First-principles data

Task: estimate the HSE06 on r2SCAN+rVV10 geometries result for an m-Hf0.5Zr0.5O2 (001) slab in vacuum (P21/c, 8 cation layers) (bare, with alternating planes of hafnium and zirconium) (remark: not checked against measurements; the k-mesh can miss a band edge).
Answer: IE (higher-E_vac face) 8.01 eV, ionisation potential referenced to the lower of the two faces' vacuum levels 7.85 eV, electron affinity (E_vac − EC), higher-E_vac face 3.13 eV, electron affinity χ at the face with the lower vacuum level 2.96 eV and calculated band gap (counting any surface states) 4.89 eV

Task: estimate the one-shot HSE06 on r2SCAN+rVV10 orbitals and geometries result for a free-standing (-101) film of 8 cation layers cut from monoclinic (P21/c) ZrO2 (with 1 H2O taken up on each face per 35 Å² cell) (remark: not checked against measurements; sensitive to the arrangement of H; the k-mesh can miss a band edge).
Answer: ionization energy averaged over both surfaces 7.74 eV, electron affinity referenced to the mean vacuum level of the two surfaces 2.27 eV and calculated band gap (counting any surface states) 5.46 eV

Q: What does one-shot HSE06 on r2SCAN+rVV10 orbitals and geometries give for an m-HfO2 (100) slab in vacuum (P21/c, 6 cation layers) (2 O_ads (peroxide)/27 Å² on each face) (remark: this method missed its lab check; the k-mesh can miss a band edge)?
A: The bulk-referenced ionization potential (average of the two surfaces) is 10.09 eV.

Task: estimate the r2SCAN+rVV10 result for an m-HfO2 (-111) slab in vacuum (P21/c, 6 cation layers) (bare, doped with 1 La for Hf and 1 interstitial H per 44 Å² cell, dopants in the outermost cation layer) (remark: not checked against measurements; the k-mesh can miss a band edge).
Answer: ionization energy of the surface near the dopants 5.46 eV, ionisation potential of the surface furthest from the dopants 6.84 eV, EEA at the dopant-side face 1.29 eV, electron affinity of the far surface 2.68 eV and calculated band gap (counting any surface states) 4.17 eV

Q: What does one-shot HSE06 on r2SCAN+rVV10 orbitals and geometries give for an unsupported 3-cation-layer slab model of the (11-20) surface of α-Ga2O3 (corundum, R-3c) (Miller indices referred to a 5.0 × 5.0 × 13.4 Å cell, clean surface) (remark: not checked against measurements; it may have no barrier to the lower form; only metastable; the k-mesh can miss a band edge)?
A: The ionization energy averaged over both surfaces is 8.26 eV, the electron affinity referenced to the mean vacuum level of the two surfaces is 5.01 eV and the calculated band gap (counting any surface states) is 3.25 eV.

Task: estimate the one-shot HSE06 on r2SCAN+rVV10 orbitals and geometries result for a free-standing (110) film of 12 cation layers cut from rock salt (Fm-3m) GaN (bare) (remark: this method missed its lab check; it may have no barrier to the lower form; only metastable; the k-mesh can miss a band edge).
Answer: bulk-referenced ionization potential (average of the two surfaces) 6.15 eV

Task: estimate the r2SCAN+rVV10 result for a free-standing (0001) film of 2 cation layers cut from wurtzite (P63mc) ZnO (2×2 cell, with 2 × (OH⁻ added on the positive face and H⁺ added on the negative face) per 36 Å² cell) (remark: the same calculation in HSE06 missed its lab check; sensitive to the arrangement of H; the k-mesh can miss a band edge).
Answer: bulk-referenced ionization potential of the positively polarized surface 4.25 eV and ionization energy from the bulk VBM at the negative polar surface 5.24 eV

Task: estimate the HSE06 on r2SCAN+rVV10 geometries result for a free-standing (10-10) film of 2 cation layers cut from hexagonal (P-3m1) La2O3 (Miller indices referred to a 3.9 × 3.9 × 6.1 Å cell, clean surface) (remark: not checked against measurements; it may have no barrier to the lower form; only metastable; the k-mesh can miss a band edge).
Answer: ionization energy averaged over both surfaces 5.98 eV, electron affinity referenced to the mean vacuum level of the two surfaces 1.91 eV and calculated band gap (counting any surface states) 4.07 eV